ordered Hf₀.₅Zr₀.₅O₂ in Pc, carbon at the oxygen position, polar orthorhombic phase, Hf and Zr in alternate (001) planes, charge -1, spin 1/2, on the O site with 2 Hf and 2 Zr at a mean 2.19 Å, about C1 symmetry, nucleus: Zr with 6 O at 2.04 to 2.32 Å and 1 C at 2.19 Å, 2.19 Å from the atom with the most spin / DD-PBE0 on HSE06 geometries (remark: this charge is never the stable one; the isotropic part lacks core polarization) / b(⁹¹Zr) (axial hf coupling, A∥ = a + 2b) -8.75 MHz
gas-phase reaction GaMe2(OiPr) → GaMe2(OH) + propene / PBE0-D3(BJ) / magnitude of the imaginary vibrational frequency at the first-order saddle point 1790 cm⁻¹ / dTS(C-H), breaking bond 1.443 Å / dTS(O-C), breaking bond 1.823 Å / transition-state O-H bond length (bond being formed) 1.206 Å